Crystal, Symmetry, System, Theory, Remark, Result
IGZO (InGaZnO4), P2/m, "(N_O–Li_Zn) defect complex, Ga and Zn ordered in rows, charge +3, spin 1/2, on the O site with 2 Ga and 2 Zn at a mean 1.99 Å, about C1 symmetry, nucleus: O with 1 N at 1.32 Å and 2 In at 2.22 to 2.46 Å, 1.32 Å from the atom with the most spin", r2SCAN on HSE06 geometries, -, C_Q(¹⁷O) -10.9 MHz; Voronoi atomic spin population ρ 0.192 electrons
α-alumina, R-3c, "Sb_Al, charge -1, spin 1/2, about C3 symmetry, nucleus: O with 3 Al at 1.81 to 1.92 Å and 1 Sb at 2.08 Å, 2.08 Å from the atom with the most spin, mean of 3 alike", r2SCAN on HSE06 geometries, -, C_Q(¹⁷O) -2.08 MHz; Voronoi atomic spin population ρ 0.026 electrons
monoclinic zirconia, -, "N_i, charge -2, spin 1/2, about C1 symmetry, nucleus: O with 3 Zr at 2.04 to 2.15 Å, 2.51 Å from the atom with the most spin", r2SCAN on HSE06 geometries, "this charge is never the stable one; the sign means little, as η is near 1", C_Q(¹⁷O) -0.95 MHz
baddeleyite-type hafnium oxide, -, "(Vac_O–F_O) defect complex, charge -2, spin 1/2, on the O site with 4 Hf at a mean 2.20 Å and the O site with 3 Hf at a mean 2.08 Å, about C1 symmetry, nucleus: O with 4 Hf at 2.10 to 2.26 Å, 2.2 Å from the atom with the most spin", r2SCAN on HSE06 geometries, -, C_Q(¹⁷O) -0.94 MHz; Voronoi atomic spin population ρ 0.046 electrons
low quartz (silica), -, "(P_Si–C_Si) defect complex, charge 0, spin 1/2, about C1 symmetry, nucleus: O with 1 C at 1.37 Å and 1 Si at 1.63 Å, 1.37 Å from the atom with the most spin", r2SCAN on HSE06 geometries, this charge is never the stable one, C_Q(¹⁷O) -9.12 MHz; Voronoi atomic spin population ρ 0.094 electrons
zinc oxide (ZnO), -, "(Vac_Zn–Mg_Zn) defect complex, charge 0, spin 1, about C1 symmetry, nucleus: O with 3 Zn at 2.01 Å, with the most spin", r2SCAN on HSE06 geometries, -, C_Q(¹⁷O) -6.54 MHz; Voronoi atomic spin population ρ 0.556 electrons
HfZrO4, Pc, "Cu on Hf's site, polar orthorhombic phase, Hf and Zr in alternate (001) planes, charge +2, spin 3/2, about C1 symmetry, nucleus: O with 2 Hf at 2.09 to 2.14 Å, 1 O at 2.19 Å and 1 Zr at 2.19 Å, 5.66 Å from the atom with the most spin", r2SCAN on HSE06 geometries, "a lower, rearranged state exists", C_Q(¹⁷O) -4.87 MHz; Voronoi atomic spin population ρ 0.356 electrons
cubic Y2O3, Ia-3, "interstitial O, charge +1, spin 1/2, about C1 symmetry, nucleus: O with 1 O at 1.32 Å and 3 Y at 2.31 to 2.60 Å, 1.32 Å from the atom with the most spin", r2SCAN on HSE06 geometries, "the sign means little, as η is near 1", C_Q(¹⁷O) -15.0 MHz
disilicon dinitride oxide (Si2N2O), Cmc21, "Ti_Si, charge -2, spin 1, about C1 symmetry, nucleus: O with 1 Si at 1.57 Å and 1 Ti at 1.91 Å, 1.91 Å from the atom with the most spin", r2SCAN on HSE06 geometries, this charge is never the stable one; the ground state is unsure, C_Q(¹⁷O) -2.30 MHz; Voronoi atomic spin population ρ 0.037 electrons
rutile (titanium dioxide), -, "(Vac_O–Al_Ti) defect complex, charge +2, spin 1/2, about C1 symmetry, nucleus: O with 2 Ti at 1.86 to 2.12 Å and 1 Al at 1.89 Å, 2.58 Å from the atom with the most spin", r2SCAN on HSE06 geometries, "the sign means little, as η is near 1", C_Q(¹⁷O) -1.77 MHz
bixbyite In2O3, Ia-3, "F on O's site next to N on O's site, charge +1, spin 1/2, about C1 symmetry, nucleus: O with 4 In at 2.17 to 2.22 Å, 2.91 Å from the atom with the most spin", r2SCAN on HSE06 geometries, -, C_Q(¹⁷O) 1.89 MHz; Voronoi atomic spin population ρ 0.043 electrons
β-gallium oxide, -, "N_O, charge +2, spin 1/2, on the O site with 3 Ga at a mean 1.91 Å, about C1 symmetry, nucleus: O with 1 N at 1.35 Å and 1 Ga at 1.96 Å, 1.35 Å from the atom with the most spin", r2SCAN on HSE06 geometries, -, C_Q(¹⁷O) -11.2 MHz; Voronoi atomic spin population ρ 0.238 electrons